First-principles data

We ran rev-vdW-DF2 on Ir(CH2CH)(C2H4)(acac) on Ir(100) (acac: acetylacetonate) and found that its largest C-O bond length inside the adsorbate is 1.39 Å.